Calculated properties

We ran ωB97X-D3(BJ) on gaseous LaCl2(OMe)⁻ (doublet, anion of: dichloro(methoxo)lanthanum) and found that its Hirshfeld charge on the La atom is 0.27 e, its Hirshfeld charge on each Cl atom is -0.43 e, its Hirshfeld charge on the methoxo ligand is -0.40 e, its Hirshfeld spin population on the La atom is 0.95, its Hirshfeld spin population on each Cl atom is 0.01 and its Hirshfeld spin population on the methoxo ligand is 0.02.
We ran ωB97X-D3(BJ) on gaseous LaMe2(OH) (name: hydroxodimethyllanthanum) and found that its Hirshfeld charge on the La atom is 1.02 e, its Hirshfeld charge on each methyl ligand is -0.34 e and its Hirshfeld charge on the hydroxo ligand is -0.33 e.